Computed values

r2SCAN+rVV10 predicts that Eu(OH)₂I [No. 11] has a formation energy of -1.84 eV/atom.
DFT (r2SCAN) gives Na₆CoSe₄ [No. 186] a formation energy of -1.10 eV/atom.
r2SCAN+rVV10 predicts that Ag3AlSe3 [P21/c] has a formation energy of -0.43 eV/atom.
r2SCAN+rVV10 gives InSb₃Te₆ [No. 11] a formation energy of -0.13 eV/atom.
DFT (r2SCAN) predicts that FeCo₂B [No. 62] has a formation energy of -0.18 eV/atom.
r2SCAN+rVV10 predicts that KErSnBr₆ [No. 149] has a formation energy of -1.66 eV/atom.
DFT (r2SCAN) predicts that V₃Ni₁₂Ga [No. 123] has a formation energy of -0.22 eV/atom.
DFT (r2SCAN) predicts that Ca₂PtO₄ [No. 74] has a formation energy of -2.12 eV/atom.
r2SCAN+U gives Na₂MnTiF₈ [No. 65] a formation energy of -3.27 eV/atom.
r2SCAN+rVV10 gives vacancy-ordered double perovskite rubidium hexachloropalladate a formation energy of -1.50 eV/atom.
r2SCAN+rVV10 gives ordered Ba₀.₇₅Ca₀.₂₅I₂ [No. 8] a formation energy of -1.98 eV/atom.
DFT (r2SCAN) predicts that Ca₂Au₄AlSi₃ [No. 115] has a formation energy of -0.56 eV/atom.
r2SCAN+U+rVV10 predicts that Cs₃NiCl₇ [No. 127] has a formation energy of -1.50 eV/atom.
DFT (r2SCAN) gives Ta6W5Ge [Immm] a formation energy of -0.10 eV/atom.
DFT (r2SCAN) predicts that Sc₃MoC₃ [No. 63] has a formation energy of -0.53 eV/atom.
DFT (r2SCAN) predicts that Nb₂Ni₃Se₈ [No. 55] has a formation energy of -0.70 eV/atom.
DFT (r2SCAN) predicts that Sr3Pd2Zn [Pnma] has a formation energy of -0.51 eV/atom.
DFT (r2SCAN) predicts that HoAlTeO₆ [No. 163] has a formation energy of -2.61 eV/atom.
r2SCAN+rVV10 gives SrAu3Sb [Cmcm] a formation energy of -0.52 eV/atom.
DFT (r2SCAN) gives Mn₄Co₃Pt [No. 47] a formation energy of -0.25 eV/atom.
DFT (r2SCAN) gives YbFe₂ [No. 194] a formation energy of 0.12 eV/atom.
r2SCAN+U+rVV10 gives MnGa₂I₄Br₄ [No. 12] a formation energy of -0.81 eV/atom.
DFT (r2SCAN) gives SrCaZn2 [Pmc21] a formation energy of -0.22 eV/atom.
DFT (r2SCAN) gives Mg₄Pd₃In [No. 123] a formation energy of -0.57 eV/atom.